Simulation summary

Y₂₇GeB₅₃ (P-6m2); r2SCAN meta-GGA; calculated density 5.08 g/cm3; formation energy with respect to competing phases 21 meV atom⁻¹; E_coh per atom 6.10 eV atom⁻¹; density of states at the Fermi energy 0.29 per eV per atom
NiIn₂O₄ (Imma); HSE06 hybrid DFT; volume per atom 12.4 Å3/atom
Zr₅Sb₃P (21-30) surface (P6₃/mcm); r2SCAN meta-GGA; surface energy γ 1.32 J/m²
Sc3Pd2Hg3 (P-62m), (10-10) surface; r2SCAN meta-GGA; meta-GGA (r2SCAN) adsorption energy for *O -2.90 eV
Zr2CuGe4 (Cmcm), (010) surface; r2SCAN meta-GGA (remark: on (010), O next to Zr, H to Ge and Zr); dissociation barrier of adsorbed H₂O (r2SCAN) 1.17 eV; kinetic barrier to dissociative adsorption of H₂O gas with the r2SCAN meta-GGA 0.69 eV; r2SCAN dissociative adsorption energy of H₂O (adjacent fragments) -0.02 eV; H₂O dissociation TS energy (r2SCAN) 0.694 eV
Ag₃SeF₂ (0 1 0) surface (Immm); the study of adsorption in HSE06+D4 (starting from r²SCAN+rVV10's structures); HSE06-D4 adsorption energy of CO -0.40 eV
Sr2SeBr2 (P-3m1); an optimally tuned hybrid (PBE-based); short-range HFX fraction αSR (tuned) 39.8 %; mean-square spread of the Wannier orbital chosen for optimal tuning 2.48 Å²
cubic SrTiO3 (Pm-3m); r²SCAN+rVV10; formation energy from the elements -3.54 eV atom⁻¹; vs observed: formation enthalpy -1672.4 kJ/mol (298 K)
Tb₃Ni₄As₄ (0 0 1) surface (Immm), slab: large; RPBE; RPBE adsorption energy of C 2.816 eV
Lu₃BiSe₂ (P-3m1); r²SCAN+rVV10; net magnetization 0.00 μB per atom
BaLa₈CoSi₆O₂₆ (P3), aluminum interstitial defect; r²SCAN+U; voltage on addition of one Al atom -0.22 V; volume occupied by a single inserted Al atom 34.2 Å^3; change in total magnetization of the cell upon insertion of one Al atom -3 μ_B
Cd2Sn3O8 (C2/m); r2SCAN meta-GGA; net magnetization 0.00 μB per atom
sodium orthoniobate (C2/m); HSE06 hybrid DFT; calculated VBM–CBM gap 5.64 eV
CaCuSeF (1 0 0) surface (P4/nmm); r2SCAN meta-GGA; semilocal IP 3.88 eV; electron affinity Eea calculated with a semilocal XC functional 2.05 eV
TbRhSb (Pnma), neutral antimony monovacancy, Sb-rich; r²SCAN+rVV10; formation enthalpy 3.84 eV
LaMg₅Pd₂ (Immm); MS2; volume per atom 21.8 Å3/atom
UCo2Si2 (I4/mmm), (102) surface; r2SCAN meta-GGA; E_vac − EF 3.80 eV
YTa₂N₄ (1 0 0) surface (Pnma); r2SCAN meta-GGA; surface energy γ 1.63 J/m²
Fe₅Zn₃ (Cmmm); r2SCAN meta-GGA; volume per atom 12.4 Å3/atom
Nb₃S₂ (I4/mmm); r²SCAN+D4; K0 76 GPa
Er₅P₄Se (Immm); r2SCAN meta-GGA; Wulff shape elongation 1.02; Wulff shape flatness 1.012; average surface energy of the equilibrium crystal shape 0.83 J/m²; formation energy of a 5-nanometer particle -1.792 eV atom⁻¹; sphericity of the Wulff shape 0.82
distrontium iridium tetroxide (1 1 0) surface (Pbam); r2SCAN meta-GGA; surface energy γ 1.07 J/m²
CdAlSbTe (Pmm2); HSE06+D3; calculated smallest valence-to-conduction band separation at the same k-point 1.07 eV; calculated energy gap including spin-orbit interaction 0.90 eV; calculated density 5.27 g/cm3; formation energy with respect to competing phases 70 meV atom⁻¹
CaNiAs (I41md); r2SCAN meta-GGA; K0 86 GPa
chalcopyrite zinc tin arsenide (I-42d); a fit to the RPA's screening (on r²SCAN's bands); screening wave vector 1.18 Å⁻¹
SrMg₂Cd₉ (I4₁/amd), pair: Cd Mg; a learned potential, in random cells that it relaxed and DFT didn't; chemical ordering energy from an ML potential on its own optimized structures, without DFT reoptimization 8 meV atom⁻¹
Rh₂CrSn (I4/mmm); r2SCAN meta-GGA; largest local moment 3.11 μ_B; μ_0M_s 0.00 T; magnitude of the spin polarization at the Fermi level 0.00 %; energetic preference for ferromagnetism over the lowest-lying alternative ordering -123 meV per magnetic atom
Li₄Mo₃O₈ (C2); r²SCAN+U; calculated density 4.55 g/cm3; formation energy with respect to competing phases 68 meV atom⁻¹
Sr6La2Al5Ta3O24 (R-3m); r2SCAN meta-GGA; net magnetization 0.00 μB per atom
LaNiAsH (P4/nmm); r2SCAN meta-GGA; volume per atom 16.2 Å3/atom
Lu₂Mo₄O₁₅ (P2₁/c), aluminum interstitial defect; r²SCAN, against HSE06's band edges; depth of the deepest CTL from the closest band edge 1.60 eV
ordered In₀.₅Al₀.₅N (Pna2₁), magnesium interstitial defect; a hydrogen-like model (on r²SCAN's band mass) (remark: a hydrogen-like estimate); donor level below the CBM 0.03 eV; depth of the deepest CTL from the closest band edge 0.12 eV